Calculations on CoNi3Si8 (Pm-3m) with r²SCAN yield a formation energy of -0.41 eV per atom.

With r²SCAN, we obtain for L21 Co₂TiSi a shear modulus of 117 GPa and a Young's modulus of 299 GPa.

With r2SCAN+rVV10, we obtain for the (01-11) surface of ZrBe2C2 (P-3m1) a work function of 3.76 eV.

Calculations on Pd3AgH4 (Fm-3m) with r²SCAN yield a theoretical band gap of 0.00 eV.

With r²SCAN, we obtain for ZnAl2Se4 (P-42c) an electronic permittivity by r2SCAN of 4.81.

With r2SCAN+rVV10, we obtain for Ag3PtSbTe4 (P-3m1) a magnetic moment of 0.00 μB per atom.

Calculations on Y₉C (#193) with r²SCAN yield a volume of 30.9 Å³ per atom.

Calculations on Sr₂MnO₃ (#62) with r²SCAN yield a bulk modulus of 87 GPa.

With r2SCAN+rVV10, we obtain for Cd₅MnO₄(OH)₇F₂ (#156) a bulk modulus of 50 GPa.

With r2SCAN+rVV10, we obtain for BaIn2BiSb (P21/m) a magnetic moment of 0.00 μB per atom.

With HSE06+D3, we obtain for RuNbO₅ (#14) a formation energy of -1.71 eV per atom.

Calculations on AuIrO₄ (#14) with r²SCAN yield a volume of 11.5 Å³ per atom.